DFT results

| formula | system | functional | remark | effective coordination number (ECoN) of cation layer 1, counted from the surface (average of the two surfaces) | effective coordination number (ECoN) of cation layer 2, counted from the surface (average of the two surfaces) | effective coordination number (ECoN) of cation layer 3, counted from the surface (average of the two surfaces) |
|---|---|---|---|---|---|---|
| a free-standing (001) film of 6 cation layers cut from antipolar orthorhombic (Pbca) HfO2 | indexed on a 10.0 × 5.2 × 5.0 Å cell, at +3% biaxial strain, bare | r2SCAN+rVV10 | not checked against measurements | 4.7 | 6.6 | 6.8 |